{"compound": "Ir8Hf", "space_group": "#139", "method": "DFT (PBEsol)", "remark": "without LO-TO splitting", "highest phonon wavenumber at q = 0 (without LO–TO splitting) [1/cm]": 193}
{"compound": "CuLa2Si2", "space_group": "#12", "system": "gallium substitutional on silicon (3-fold site), 1/12 substitution", "method": "r2SCAN+SOC", "remark": "doubtful: it includes the strain energy of another functional's geometry", "ΔE_sub [eV]": 0.41}